DFT results

r2SCAN, against HSE06's band edges run on zinc-blende CdTe (F-43m), interstitial F finished: position of the defect's donor level below E_CBM = 1.29 eV, acceptor ionization energy = 0.22 eV, depth of the defect's deepest level from the nearer band edge = 0.22 eV
r2SCAN+rVV10 run on K₄SiSe₄ (P4₂/nmc, #137) finished: cell volume per atom = 31.3 Å³/atom
DFT (r2SCAN) run on Ti₅HfC₄ (C2/m, #12) finished: formation enthalpy = -0.81 eV per atom
DFT (r2SCAN) run on SnZr₃O₈ (P2, #3) finished: G = 64 GPa, Young modulus = 169 GPa
DFT (r2SCAN) run on IrMo₂B₂ (Pnnm, #58) finished: formation enthalpy = -0.43 eV per atom
DFT (r2SCAN) run on Rh₂Ca₃P₂ (Pbcm, #57) finished: magnetic moment = 0.00 μB per atom
the study of adsorption in HSE06+D4 (starting from r2SCAN+rVV10's structures) run on Hg₂CaTe₃(010) surface (Cc, #9) finished: S adsorption energy (HSE06+D4) = -0.07 eV
hybrid DFT (HSE06) run on dehydroxylated pyrophyllite (Al2Si4O11) (P-1) finished: calculated band gap = 6.12 eV
DFT (r2SCAN) run on PdGe₂ (I4/mcm, #140) finished: crystallographic density D_x = 8.28 g/cc, formation energy with respect to competing phases = 224 meV/atom, cohesive energy = 4.01 eV per atom, density of states at the Fermi level = 0.40 per eV per atom
DFT (r2SCAN) run on In₂Mg₇ (C2/m, #12) finished: crystallographic density D_x = 3.29 g/cc, formation energy with respect to competing phases = 16 meV/atom, cohesive energy = 1.95 eV per atom, density of states at the Fermi level = 0.38 per eV per atom
DD-RSH-CAM with spin-orbit coupling run on In₅Y₃S₁₂ (P2₁/m, #11) finished: calculated band gap = 2.71 eV
r2SCAN+rVV10 run on AgH₂As₃O₉ (P-1, #2) finished: magnetic moment = 0.00 μB per atom